Task: estimate the LDA result for K$_3$Cl$_2$I [P$\bar{3}$m1] (remark: doubtful: it includes the strain energy of another functional's geometry).
Answer: formation energy -2.02 eV/atom

Q: What does PBEsol give for Hf substituting for Ti (site 1 of 2) in D024 TiPd3 [P63/mmc] (1 in 12)?
A: The density of states within about 0.4 eV of the Fermi level is 0.473 states/eV per atom.